Computed values

Task: estimate the PET-OMat-S (machine-learned potential) result for RuAu7 (Fm-3m).
Answer: compression modulus 149 GPa